{"formula": "AlAuIrZr", "sg": "F-43m", "xc": "r2SCAN", "lowest Γ-point phonon frequency excluding acoustic modes (imaginary reported as negative) [cm^-1]": 15.25}
{"formula": "Cu10PtCo", "sg": "C2/m", "xc": "PET-OMat-S (machine-learned potential)", "G_VRH [GPa]": 52.29, "Young's modulus (Voigt–Reuss–Hill average) [GPa]": 140.7, "maximum phonon frequency at Γ (simulation cell) [cm^-1]": 252.7, "PtCu5–CoCu5 mixing energy (Cmmm endmembers as reference) [meV atom⁻¹]": 6.999, "VRH Poisson's ratio": 0.345, "longitudinal wave velocity of the polycrystalline aggregate [km s⁻¹]": 4.666}